Calculated properties

According to PET-MAD-S 1.6 (machine-learned potential), TaWTi2 (space group Fm-3m) has a c11 of 123.1 GPa, a c12 of 156.2 GPa and a c44 of 25.31 GPa.